Simulation summary

compound, symmetry, system, method, remark, result
orthorhombic S8O, No. 29, F_{i} center, the study of a defect in DD-RSH-CAM (with r2SCAN+rVV10's lattice and size correction), -, "E_C − E_D (DD-RSH-CAM) 2.64 eV; DD-RSH-CAM acceptor ionisation energy of the defect, measured from the valence band edge 2.77 eV; DD-RSH-CAM energy separation between the deepest defect level and the nearer of the VBM and CBM 1.80 eV"
tetragonal Ag2CdSiS4, No. 121, -, HSEsol, -, net magnetization 0.0 Bohr magnetons per atom
cubic ErGaF6, No. 225, -, r2SCAN+rVV10, 4f moments left out, net magnetization 0.0 Bohr magnetons per atom
monoclinic ScSbTe3, No. 11, -, r2SCAN+rVV10, -, ρ 5.64 g/cc; energy relative to competing phases 15 meV/atom; cohesive energy of the solid 3.67 eV atom⁻¹
triclinic CrHf7O16, No. 1, -, r2SCAN0, -, ρ 9.61 g/cc; energy relative to competing phases 62 meV/atom
cubic In3GaP4, No. 215, -, DFT-r2SCAN, -, net magnetization 0.0 Bohr magnetons per atom
orthorhombic HfCrB4, No. 65, -, DFT-r2SCAN, -, modulus of rigidity (G) 224 GPa; elastic modulus 521 GPa
orthorhombic Gd3GaO6, No. 36, carriers: electrons, DFT-HSE06, without spin-orbit coupling, "m_e* (HSE06, lightest direction) 0.46 m₀; effective mass m* of electrons along the axis of largest mass from the HSE06 hybrid functional 0.48 m₀; assured conduction-band density of states effective mass at the HSE06 level 0.45 m₀; electron Fermi-surface complexity factor calculated with the HSE06 hybrid functional 1; assured HSE06 conduction-band complexity factor 1; smallest HSE06 direct gap between the first and second conduction bands near the band edge 0.96 eV"
Hf2CoIn, C2/m, "(10-1) surface, no spin", r2SCAN+rVV10, -, specific surface energy 2.0 J/m2
monoclinic CaCo3O(PO4)3, No. 11, -, r2SCAN+U, -, incompressibility 103 GPa
monoclinic InNb3O9, No. 4, -, r2SCAN+rVV10, -, ΔE_f -2.7 eV atom⁻¹
ReB2-type MnB2 (10-10) surface, -, -, DFT-r2SCAN, -, specific surface energy 2.8 J/m2